1. GaZn$_{3}$AgS$_{5}$ (P1, triclinic): r2SCAN shifted to the HSE06 gap refractive index at 589 nm (at 32° from b) 2.44, refractive index at 589 nm (at 51° from c) 2.44, refractive index at 589 nm (at 4° from a) 2.46